First-principles data

## Ti3RuAl2N2 (P3m1, #156)
PET-MAD-S 1.6 (machine-learned potential) results
G_Hill: 105.3 GPa
isotropic Young's modulus in the Voigt–Reuss–Hill (VRH) scheme: 253.6 GPa
elastic stiffness c11: 255.2 GPa
elastic stiffness c12: 55.32 GPa
elastic stiffness c13: 93.90 GPa
elastic stiffness c33: 304.9 GPa

## NiFe5 (P2/m, #10)
EAM (force field) results
G_Hill: 32.56 GPa
isotropic Young's modulus in the Voigt–Reuss–Hill (VRH) scheme: 89.76 GPa
Poisson's ratio (Voigt–Reuss–Hill average): 0.378
longitudinal sound velocity vl (polycrystalline): 4.550 km s⁻¹
transverse acoustic velocity vT in polycrystalline form: 2.014 km s⁻¹
Debye temperature from elastic constants: 298.5 K